First-principles data

We ran r2SCAN+rVV10 on yttrium-doped wurtzite Zn0.67Mg0.33O (12.5% of the cation sites) with 6.25% compensating cation vacancies (stress-free, one quasi-random Zn23Mg16Y6O48 cell) (remark: this method missed its lab check) and found that its ordinary component of the high-frequency dielectric tensor, E ⊥ c is 3.58 and its ε_∞ parallel to c is 3.61.

When B-doped wurtzite AlN with B on 4.17% of cation sites ((0001) film at -1% biaxial strain, one quasi-random Al46B2N48 cell) is calculated with GGA-PBEsol (remark: the same calculation in r2SCAN+rVV10 missed its lab check), the ordinary component of the high-frequency dielectric tensor, E ⊥ c is 4.55 and the ε_∞ parallel to c is 4.80.

We ran HSE06 on AlN (wurtzite), B content 16.7% and Y content 16.7% of cation sites (stress-free, one quasi-random Al32B8Y8N48 cell) (remark: the same calculation in r2SCAN+rVV10 missed its lab check) and found that its ordinary component of the high-frequency dielectric tensor, E ⊥ c is 4.71 and its ε_∞ parallel to c is 4.79.

When wurtzite GaN with Ca on 12.5% of the cation sites and Ti on 12.5% of the cation sites (stress-free, one quasi-random Ga36Ca6Ti6N48 cell) is calculated with r2SCAN+rVV10 (remark: this method missed its lab check), the ordinary component of the high-frequency dielectric tensor, E ⊥ c is 5.90 and the ε_∞ parallel to c is 6.09.

We ran GGA-PBEsol on Lu-doped wurtzite Al0.83Sc0.17N with Lu on 2.08% of cation sites (stress-free, one quasi-random Al39Sc8LuN48 cell) (remark: the same calculation in r2SCAN+rVV10 missed its lab check) and found that its ordinary component of the high-frequency dielectric tensor, E ⊥ c is 5.06 and its ε_∞ parallel to c is 5.30.

When B-doped wurtzite AlN with B on 12.5% of cation sites (stress-free, one quasi-random Al42B6N48 cell) is calculated with GGA-PBEsol (remark: the same calculation in r2SCAN+rVV10 missed its lab check), the ordinary component of the high-frequency dielectric tensor, E ⊥ c is 4.66 and the ε_∞ parallel to c is 4.88.

When columnar-ordered Sc-substituted wurtzite GaN (Sc on 33.3% of cation sites, filled columns parallel to the c axis) (stress-free, Ga32Sc16N48 cell) is calculated with LDA (remark: the same calculation in r2SCAN+rVV10 missed its lab check), the ordinary component of the high-frequency dielectric tensor, E ⊥ c is 6.18 and the ε_∞ parallel to c is 6.27.

When tin-doped wurtzite Zn0.67Mg0.33O (2.08% of the cation sites) with 2.08% compensating cation vacancies (stress-free, one quasi-random Zn30Mg16SnO48 cell) is calculated with r2SCAN+rVV10 (remark: this method missed its lab check), the ordinary component of the high-frequency dielectric tensor, E ⊥ c is 3.67 and the ε_∞ parallel to c is 3.76.

When AlN (wurtzite), Mg content 16.7% and Hf content 16.7% of cation sites ((0001) film at -3% biaxial strain, one quasi-random Al32Mg8Hf8N48 cell) is calculated with LDA (remark: the same calculation in r2SCAN+rVV10 missed its lab check), the ordinary component of the high-frequency dielectric tensor, E ⊥ c is 5.16 and the ε_∞ parallel to c is 5.42.

We ran r²SCAN on GaN (wurtzite), Zn content 8.33% and Zr content 8.33% of cation sites ((0001) film at 0% biaxial strain, one quasi-random Ga40Zn4Zr4N48 cell) (remark: the same calculation in r2SCAN+rVV10 missed its lab check) and found that its ordinary component of the high-frequency dielectric tensor, E ⊥ c is 5.74 and its ε_∞ parallel to c is 5.96.

When Yb-doped wurtzite AlN with Yb on 8.33% of cation sites (stress-free, one quasi-random Al44Yb4N48 cell) is calculated with LDA (remark: the same calculation in r2SCAN+rVV10 missed its lab check), the ordinary component of the high-frequency dielectric tensor, E ⊥ c is 4.71 and the ε_∞ parallel to c is 4.92.

We ran r2SCAN+rVV10 on wurtzite Al0.75Sc0.25N with Si on 4.17% of the cation sites and C on 4.17% of the anion sites (stress-free, one quasi-random Al34Sc12Si2C2N46 cell) (remark: this method missed its lab check) and found that its ordinary component of the high-frequency dielectric tensor, E ⊥ c is 4.90 and its ε_∞ parallel to c is 5.15.

When wurtzite AlN with Sc on 25% of the cation sites (stress-free, one quasi-random Al36Sc12N48 cell) is calculated with r²SCAN (remark: the same calculation in r2SCAN+rVV10 missed its lab check), the ordinary component of the high-frequency dielectric tensor, E ⊥ c is 4.77 and the ε_∞ parallel to c is 4.99.

When GaN (wurtzite), Sr content 4.17% and Zr content 4.17% of cation sites (stress-free, one quasi-random Ga44Sr2Zr2N48 cell) is calculated with LDA (remark: the same calculation in r2SCAN+rVV10 missed its lab check), the ordinary component of the high-frequency dielectric tensor, E ⊥ c is 5.95 and the ε_∞ parallel to c is 6.14.

We ran r2SCAN+rVV10 on Y-doped wurtzite AlN with Y on 33.3% of cation sites ((0001) film at -3% biaxial strain, one quasi-random Al32Y16N48 cell) (remark: this method missed its lab check) and found that its ordinary component of the high-frequency dielectric tensor, E ⊥ c is 5.22 and its ε_∞ parallel to c is 5.28.

We ran r²SCAN on Lu-doped wurtzite GaN with Lu on 8.33% of cation sites ((0001) film at -3% biaxial strain, one quasi-random Ga44Lu4N48 cell) (remark: the same calculation in r2SCAN+rVV10 missed its lab check) and found that its ordinary component of the high-frequency dielectric tensor, E ⊥ c is 5.35 and its ε_∞ parallel to c is 5.71.

When B-doped wurtzite GaN with B on 6.25% of cation sites (stress-free, one quasi-random Ga45B3N48 cell) is calculated with HSE06 (remark: the same calculation in r2SCAN+rVV10 missed its lab check), the ordinary component of the high-frequency dielectric tensor, E ⊥ c is 5.09 and the ε_∞ parallel to c is 5.24.

We ran GGA-PBEsol on Be-doped wurtzite ZnO with Be on 25% of cation sites ((0001) film at -2% biaxial strain, one quasi-random Zn36Be12O48 cell) (remark: the same calculation in r2SCAN+rVV10 missed its lab check) and found that its ordinary component of the high-frequency dielectric tensor, E ⊥ c is 4.28 and its ε_∞ parallel to c is 4.45.

When AlN (wurtzite), Ca content 8.33% and Zr content 8.33% of cation sites ((0001) film at 0% biaxial strain, one quasi-random Al40Ca4Zr4N48 cell) is calculated with r²SCAN (remark: the same calculation in r2SCAN+rVV10 missed its lab check), the ordinary component of the high-frequency dielectric tensor, E ⊥ c is 4.66 and the ε_∞ parallel to c is 4.88.

When wurtzite AlN with Mg on 12.5% of the cation sites and Zr on 12.5% of the cation sites, with the dopants confined to every second basal plane (stress-free, Al36Mg6Zr6N48 cell) is calculated with r2SCAN+rVV10 (remark: this method missed its lab check), the ordinary component of the high-frequency dielectric tensor, E ⊥ c is 4.80 and the ε_∞ parallel to c is 4.93.

We ran HSE06 on AlN (wurtzite), Be content 16.7% and Sn content 16.7% of cation sites (stress-free, one quasi-random Al32Be8Sn8N48 cell) (remark: the same calculation in r2SCAN+rVV10 missed its lab check) and found that its ordinary component of the high-frequency dielectric tensor, E ⊥ c is 4.62 and its ε_∞ parallel to c is 4.82.

We ran r2SCAN+rVV10 on Lu-doped wurtzite Al0.75Sc0.25N with Lu on 12.5% of cation sites (stress-free, one quasi-random Al30Sc12Lu6N48 cell) (remark: this method missed its lab check) and found that its ordinary component of the high-frequency dielectric tensor, E ⊥ c is 5.07 and its ε_∞ parallel to c is 5.33.

We ran r2SCAN+rVV10 on wurtzite AlN with In on 8.33% of the cation sites and Y on 8.33% of the cation sites (stress-free, one quasi-random Al40In4Y4N48 cell) (remark: this method missed its lab check) and found that its ordinary component of the high-frequency dielectric tensor, E ⊥ c is 4.67 and its ε_∞ parallel to c is 4.82.

When wurtzite ZnO with Li on 4.17% of the cation sites and Y on 4.17% of the cation sites (stress-free, one quasi-random Zn44Li2Y2O48 cell) is calculated with LDA (remark: the same calculation in r2SCAN+rVV10 missed its lab check), the ordinary component of the high-frequency dielectric tensor, E ⊥ c is 4.76 and the ε_∞ parallel to c is 4.82.

We ran r²SCAN on ZnO (wurtzite), Li content 16.7% and In content 16.7% of cation sites (stress-free, one quasi-random Zn32Li8In8O48 cell) (remark: the same calculation in r2SCAN+rVV10 missed its lab check) and found that its ordinary component of the high-frequency dielectric tensor, E ⊥ c is 4.41 and its ε_∞ parallel to c is 4.52.

When Mg-doped wurtzite ZnO with Mg on 16.7% of cation sites (stress-free, one quasi-random Zn40Mg8O48 cell) is calculated with HSE06 (remark: the same calculation in r2SCAN+rVV10 missed its lab check), the ordinary component of the high-frequency dielectric tensor, E ⊥ c is 3.52 and the ε_∞ parallel to c is 3.57.

When Sc-doped wurtzite GaN with Sc on 8.33% of cation sites ((0001) film at 0% biaxial strain, one quasi-random Ga44Sc4N48 cell) is calculated with r²SCAN (remark: the same calculation in r2SCAN+rVV10 missed its lab check), the ordinary component of the high-frequency dielectric tensor, E ⊥ c is 5.48 and the ε_∞ parallel to c is 5.64.

We ran r²SCAN on GaN (wurtzite), Mg content 8.33% and Ti content 8.33% of cation sites (stress-free, one quasi-random Ga40Mg4Ti4N48 cell) (remark: the same calculation in r2SCAN+rVV10 missed its lab check) and found that its ordinary component of the high-frequency dielectric tensor, E ⊥ c is 5.60 and its ε_∞ parallel to c is 5.84.

We ran r2SCAN+rVV10 on La-doped wurtzite Al0.75Sc0.25N with La on 8.33% of cation sites ((0001) film at +2% biaxial strain, one quasi-random Al32Sc12La4N48 cell) (remark: this method missed its lab check) and found that its ordinary component of the high-frequency dielectric tensor, E ⊥ c is 5.31 and its ε_∞ parallel to c is 5.46.

When wurtzite-structure ZnO ((0001) film at +1% biaxial strain) is calculated with r²SCAN (remark: the same calculation in r2SCAN+rVV10 missed its lab check), the ordinary component of the high-frequency dielectric tensor, E ⊥ c is 4.36 and the ε_∞ parallel to c is 4.38.

We ran r²SCAN on wurtzite Al0.75Sc0.25N in which Mg replaces 2.08% of the cations and O replaces 2.08% of the anions (stress-free, one quasi-random Al35Sc12MgN47O cell) (remark: the same calculation in r2SCAN+rVV10 missed its lab check) and found that its ordinary component of the high-frequency dielectric tensor, E ⊥ c is 4.75 and its ε_∞ parallel to c is 4.94.

When GaN (wurtzite), Mg content 12.5% and Ti content 12.5% of cation sites (stress-free, one quasi-random Ga36Mg6Ti6N48 cell) is calculated with HSE06 (remark: the same calculation in r2SCAN+rVV10 missed its lab check), the ordinary component of the high-frequency dielectric tensor, E ⊥ c is 5.32 and the ε_∞ parallel to c is 5.52.